* the reaction MoOF* → MoO* + F* on Mo(110): rev-vdW-DF2 (remark: this method missed its lab check) intrinsic activation energy of the surface step, from the adsorbed reactant 0.78 eV
* surface reaction CHCCHCCH_ads → CHCCHCC_ads + H_ads on single-crystal Ru(0001): optB88-vdW//rev-vdW-DF2 (remark: the same calculation in rev-vdW-DF2 missed its lab check) intrinsic activation energy of the surface step, from the adsorbed reactant 0.87 eV